DFT results

When orthorhombic digallium trisulfide in Imm2, orthorhombic is calculated with r2SCAN shifted to the HSE06 gap, the refractive index at 589 nm (along a) is 2.41, the refractive index at 589 nm (along b) is 2.46 and the refractive index at 589 nm (along c) is 2.47.
We ran r2SCAN+U+rVV10 shifted to the HSE06 gap on monoclinic RbMgMnCl₆ in C2, monoclinic and found that its refractive index at 589 nm (at 30° from a) is 1.54, its refractive index at 589 nm (at 32° from c) is 1.84 and its refractive index at 589 nm (along b) is 1.88.
When monoclinic GeOSe in P2₁/c, monoclinic is calculated with r2SCAN+rVV10 shifted to the HSE06 gap, the refractive index at 589 nm (along b) is 1.95, the refractive index at 589 nm (nearly perpendicular to the bc plane) is 2.20 and the refractive index at 589 nm (at 3° from c) is 2.59.
We ran r2SCAN shifted to the HSE06 gap+SOC on CsLiPbCl4 in P21/m and found that its refractive index at 589 nm (along b) is 1.87, its refractive index at 589 nm (nearly perpendicular to the bc plane) is 1.91 and its refractive index at 589 nm (at 6° from c) is 1.96.